Simulation summary

compound & space group & system & functional & remark & result & observed \\
\hline
ordered Ga$_{0.25}$Al$_{0.75}$P & P2$_{1}$/c, #14 & - & HSE06 hybrid DFT & - & calculated electronic band gap 2.59 eV & - \\
Nd$_{6}$Mg$_{23}$ & Fm$\bar{3}$m, #225 & - & r2SCAN meta-GGA & - & modulus of elasticity in shear 22 GPa; Young's modulus (Y) 55 GPa & - \\
ScZrRh2SbTe & P-4m2 & (113) surface & r2SCAN+rVV10 & - & E$_{surf}$ 1.68 J m-2 & - \\
Mg2VB4 & R-3m & (0001) surface, slab: large & RPBE & - & DFT-RPBE adsorption energy E$_{ads}$ of Cl -1.61 eV; E$_{ads}$ of OH (RPBE) -1.64 eV; ΔE_Cl* − ΔE_OH* from RPBE 0.03 eV & - \\
Y$_{2}$C$_{3}$Te & C2/m, #12 & - & r2SCAN+rVV10 & - & calculated electronic band gap 0.49 eV & - \\
Hf$_{7}$O$_{13}$(TeO$_{3}$) & P1, #1 & - & derived from HSE06, and from the study of self-trapping (r2SCAN, with the carrier's self-interaction removed), with any spin-orbit correction & - & calculated bandgap with any SOC correction, minus the depth of the hole polaron level 2.86 eV & - \\
BeSnF6 & R-3 & - & r2SCAN meta-GGA & - & bulk elastic modulus 46 GPa & - \\
Cs$_{4}$Rb$_{10}$Si$_{4}$Te$_{3}$F$_{24}$ & R$\bar{3}$m, #166 & (0001) surface plane & r2SCAN meta-GGA & about 0.4 eV more on a face of like energy & semilocal IP 2.77 eV; semilocal EA 0.23 eV & - \\
AgBiO$_{3}$ & Pnn2, #34 & - & r2SCAN meta-GGA & - & volumetric mass density 7.91 g/cm³; energy relative to competing phases 140 meV/atom; density of states at the Fermi level 0.08 per eV per atom & AgBiO3 (ilmenite-type, R-3): density 8.18 g/cm³ (296 K, from unit cell, neutron powder diffraction) \\
NbW$_{2}$B & Cmcm, #63 & - & r2SCAN meta-GGA & - & modulus of elasticity in shear 178 GPa; Young's modulus (Y) 446 GPa & - \\
Y2BiScS6 & Ibca & - & r2SCAN meta-GGA & - & net spin moment 0.00 Bohr magnetons per atom & - \\
BiGe$_{7}$O$_{15}$F & P1, #1 & - & HSE06 hybrid DFT & - & calculated electronic band gap 4.84 eV & - \\
MgAl$_{2}$O$_{4}$ & Pmma, #51 & - & r2SCAN meta-GGA & - & calculated electronic band gap 5.43 eV & - \\
SrLaAlTiO$_{6}$ & R3, #146 & - & r2SCAN+U & - & volumetric mass density 5.79 g/cm³; energy relative to competing phases 8 meV/atom & - \\
double perovskite Ca$_{2}$MgIrO$_{6}$ & - & - & HSE06 hybrid DFT & - & calculated smallest direct gap 1.84 eV & - \\
HgRh2S4 & Fd-3m & - & evGW0 from r2SCAN & - & E$_{g}$^dir (evGW₀) 1.46 eV & - \\